ScNiAl2 in Cmcm by MS0 (remark: doubtful: it includes the strain energy of another functional's geometry) -> ΔE_f -0.68 eV per atom
ZrTiSiGe in Pmm2, 2 + 2 superlattice by WC -> ΔE_f -0.58 eV per atom
HfZrNi2Au2Al2 in P3m1, (3+3) SL by r2SCAN-L (remark: doubtful: it includes the strain energy of another functional's geometry) -> ΔE_f -0.56 eV per atom
Ta4W2TiAl in P4/mmm, (2+2) SL by LDA (remark: doubtful: it includes the strain energy of another functional's geometry) -> ΔE_f -0.03 eV per atom
ZrTiGe2O8 in I-4m2, (1+1) SL by MACE-MPA-0 (machine-learned potential) -> ΔE_f -2.48 eV per atom
Co2V2Se3S3 in P-1, (2+2) SL by r2SCAN -> ΔE_f -0.70 eV per atom
MnCdSe2 in P-6m2, 2 + 2 superlattice by r2SCAN (remark: not the ground state) -> ΔE_f -0.72 eV per atom
TiNi2Al2 in R3m by MACE-MPA-0 (machine-learned potential) -> ΔE_f -0.30 eV per atom